First-principles data

Compound; System; Method; Result
Ni/Si-terminated NiSi(111) precovered with 1.9 (EtCp) per nm², with Si2Cl6 adsorbed; surface cell area 1.54 nm²; rev-vdW-DF2; "intramolecular Cl–Si bond length of the adsorbed species 2.05 Å; d(Si–Si) in the adsorbate 2.35 Å"
SiHCl3 on tetragonal MoSi2(112), Si-terminated, precovered with C6H6 (1.8 nm⁻²); surface cell area 1.65 nm²; rev-vdW-DF2; "intramolecular Cl–Si bond length of the adsorbed species 2.06 Å; intramolecular Si–H bond length of the adsorbed species 1.48 Å"
SiH2Cl2 adsorbed on Si-terminated CoSi2(111) precovered with 0.7 iPr-dad per nm²; 1.49 nm² cell, iPr-dad: 1,4-diisopropyl-1,4-diazabutadiene; rev-vdW-DF2; "intramolecular Cl–Si bond length of the adsorbed species 2.06 Å; intramolecular Si–H bond length of the adsorbed species 1.48 Å"